Simulation summary

hafnium silicate [I41/amd], Y-H pair (Y_Hf–H_i), charge -1, spin 1/2, about C1 symmetry, nucleus: O with 1 Si at 1.62 Å, 1 Hf at 2.14 Å and 1 Y at 2.25 Å, 1.99 Å from the atom with the most spin / HSE06 (remark: this charge is never the stable one) / ¹⁷O principal hyperfine coupling constant (smallest in magnitude): -44.0 MHz / intermediate-magnitude principal value of the ¹⁷O hyperfine tensor: -44.4 MHz / ¹⁷O A-tensor eigenvalue of largest magnitude: -81.2 MHz / core spin-polarisation contribution to A_iso(¹⁷O): 9.15 MHz
insertion reaction PtCl2(CO)2 + GeH2 → Pt(GeH2Cl)Cl(CO)2 in the gas phase / ωB97M-V//ωB97X-D3(BJ) (remark: this method missed its lab check on transition metals' reaction enthalpies) / ΔrH(298 K): -266.8 kJ mol⁻¹ / Gibbs free energy of the products relative to the reactants at 100 °C and 1 bar: -208.8 kJ mol⁻¹ / Gibbs free energy of the products relative to the reactants at 200 °C and 1 bar: -192.5 kJ mol⁻¹ / Gibbs free energy of the products relative to the reactants at 300 °C and 1 bar: -176.3 kJ mol⁻¹ / Gibbs free energy of the products relative to the reactants at 400 °C and 1 bar: -160.1 kJ mol⁻¹
hafnium oxide [Pca21], F-Sc pair (F_O–Sc_Hf), charge -1, spin 1/2, on the O site with 3 Hf at a mean 2.10 Å, about C1 symmetry, nucleus: Hf with 7 O at 2.05 to 2.23 Å, 3.41 Å from the atom with the most spin / DD-PBE0 on HSE06 geometries (remark: hardly checked against measurements for such a metal; this charge is never the stable one; the electron may be partly the host's own; the orbital term is left out, and may be large; the isotropic part lacks core polarization) / isotropic hyperfine coupling constant of ¹⁷⁷Hf: 32.9 MHz / ¹⁷⁷Hf anisotropic hyperfine parameter b (A∥ = a + 2b): -0.92 MHz
NH3(ads) → NH2(ads) + H(ads) on Ir(111) with 1.9 nm⁻² of preadsorbed hexafluoroacetylacetonate, 1.61 nm² cell, hfac: hexafluoroacetylacetonate / r2SCAN+rVV10//rev-vdW-DF2 (remark: the same calculation in rev-vdW-DF2 missed its lab check on clean surfaces' barriers; any barrier to entering the layer is left out) / transition-state energy referenced to the vapour-phase reactant: -0.02 eV